Sn2SSe, two-dimensional structure by HSE06@PBE → EA 3.1 eV
In4O4SeS in No. 187 by DFT (r2SCAN) → ΔEf -1.3 eV atom⁻¹
inverse spinel magnesium orthostannate in No. 74 by DFT (LDA) → volume 11 Å³/atom
CdBe4S5 in No. 160 by PET-OMAD-S (machine-learned potential) → isotropic shear modulus μ (Hill approximation) 44.78 GPa, VRH Young's modulus 113.5 GPa, elastic stiffness c11 136.4 GPa, elastic stiffness c12 48.94 GPa, elastic stiffness c13 43.40 GPa, elastic stiffness c33 194.5 GPa